At the DFT-r2SCAN level, As2 P1 Pd8 [C2/m, #12] shows a plasma frequency of 3.78 eV, a rms Fermi velocity of 5.58 ×10⁵ m/s, a resistivity times mean free path of 20.1 ×10⁻¹⁶ Ω m², a lowest plasma frequency of 2.90 eV, a highest plasma frequency of 4.17 eV and a resistivity times mean free path along best axis of 15.9 ×10⁻¹⁶ Ω m². At the r2SCAN+rVV10 level, Cs1 Sb1 Te3 Zn1 [Cmcm, #63] shows a plasma frequency of 0.58 eV, a rms Fermi velocity of 4.31 ×10⁵ m/s, a resistivity times mean free path of 716 ×10⁻¹⁶ Ω m², a lowest plasma frequency of 0.15 eV, a highest plasma frequency of 0.95 eV and a resistivity times mean free path along best axis of 284 ×10⁻¹⁶ Ω m². At the DFT-r2SCAN level, Au1 Ba1 Ga3 [I4mm, #107] shows a plasma frequency of 5.35 eV, a rms Fermi velocity of 7.80 ×10⁵ m/s, a resistivity times mean free path of 14.0 ×10⁻¹⁶ Ω m², a lowest plasma frequency of 4.35 eV, a highest plasma frequency of 5.79 eV and a resistivity times mean free path along best axis of 11.7 ×10⁻¹⁶ Ω m². At the DFT-r2SCAN level, Ca1 Pt2 Si3 [C2/m, #12] shows a plasma frequency of 3.58 eV, a rms Fermi velocity of 6.29 ×10⁵ m/s, a resistivity times mean free path of 25.8 ×10⁻¹⁶ Ω m², a lowest plasma frequency of 1.60 eV, a highest plasma frequency of 5.45 eV and a resistivity times mean free path along best axis of 11.9 ×10⁻¹⁶ Ω m². At the DFT-r2SCAN level, Hf2Pd3Cu3 [R32] shows a plasma frequency of 3.78 eV, a rms Fermi velocity of 4.22 ×10⁵ m/s, a resistivity times mean free path of 16.2 ×10⁻¹⁶ Ω m², a lowest plasma frequency of 3.62 eV, a highest plasma frequency of 3.86 eV and a resistivity times mean free path along best axis of 16.1 ×10⁻¹⁶ Ω m². According to DFT-r2SCAN, Zr2Ru5GaB2 [P4/mbm] has a plasma frequency of 3.41 eV, a rms Fermi velocity of 3.17 ×10⁵ m/s, a resistivity times mean free path of 15.6 ×10⁻¹⁶ Ω m², a lowest plasma frequency of 2.62 eV, a highest plasma frequency of 4.59 eV and a resistivity times mean free path along best axis of 9.55 ×10⁻¹⁶ Ω m². According to DFT-r2SCAN, Au2 In1 Mg1 [Fm$\bar{3}$m, #225] has a plasma frequency of 8.42 eV, a rms Fermi velocity of 14.1 ×10⁵ m/s and a resistivity times mean free path of 9.87 ×10⁻¹⁶ Ω m². According to DFT-r2SCAN, L12 Pd3Sn [Pm-3m] has a plasma frequency of 2.21 eV, a rms Fermi velocity of 3.81 ×10⁵ m/s and a resistivity times mean free path of 45.9 ×10⁻¹⁶ Ω m². At the DFT-r2SCAN level, Al5 Co2 Pd1 Ti2 [P4/mbm, #127] shows a plasma frequency of 2.99 eV, a rms Fermi velocity of 3.87 ×10⁵ m/s, a resistivity times mean free path of 22.5 ×10⁻¹⁶ Ω m², a lowest plasma frequency of 2.93 eV, a highest plasma frequency of 3.10 eV and a resistivity times mean free path along best axis of 20.5 ×10⁻¹⁶ Ω m². According to DFT-r2SCAN, Co6 Ge2 P1 [P$\bar{6}$2m, #189] has a plasma frequency of 2.35 eV, a rms Fermi velocity of 2.84 ×10⁵ m/s, a resistivity times mean free path of 32.0 ×10⁻¹⁶ Ω m², a lowest plasma frequency of 1.78 eV, a highest plasma frequency of 2.59 eV and a resistivity times mean free path along best axis of 26.2 ×10⁻¹⁶ Ω m². According to DFT-r2SCAN, Pa2H5 [Ibam] has a plasma frequency of 3.33 eV, a rms Fermi velocity of 2.99 ×10⁵ m/s, a resistivity times mean free path of 13.9 ×10⁻¹⁶ Ω m², a lowest plasma frequency of 3.03 eV, a highest plasma frequency of 3.50 eV and a resistivity times mean free path along best axis of 12.4 ×10⁻¹⁶ Ω m². At the DFT-r2SCAN level, Co4 Ga3 Ti1 [I4/mmm, #139] shows a plasma frequency of 3.82 eV, a rms Fermi velocity of 4.88 ×10⁵ m/s, a resistivity times mean free path of 16.8 ×10⁻¹⁶ Ω m², a lowest plasma frequency of 0.92 eV, a highest plasma frequency of 4.64 eV and a resistivity times mean free path along best axis of 11.5 ×10⁻¹⁶ Ω m².